Simulation summary

SnCdSb2(11-20) slab (R3m), 9.4 Å slab; DFT (PBE); ionization energy 4.5 eV
HfO2 (hafnium oxide) (Pca2_1), (100) surface, 7.8 Å slab; DFT (PBEsol); ionization energy 7.2 eV
Ga3PAs2(100) slab (Pmn2_1), 7.9 Å slab; WC; ionization energy 5.1 eV
α-quartz GeO2 (P3221), (0001) surface, 7.5 Å film; DFT (PBEsol); ionization energy 8.0 eV
Cd2Zn3S5 (R3m), (11-20) surface, 3.9 Å film; PBE+D3(BJ); ionization energy 6.1 eV
Ga2SeS, neutral Ga vacancy (next to 1 Ga and 3 Se) in a sheet, 36-atom cell; DFT (PBE) (remark: doubtful); ionization energy 5.9 eV
corundum-type In2O3 (R-3c), (0001) surface, 7.4 Å film; HSE06@PBE; ionization energy 7.6 eV; vs observed: In2O3 (Ia-3): ionisation energy 8.15 eV
ZrPtSe2Te2, sheet; rSCAN (remark: doubtful); ionization energy 5.0 eV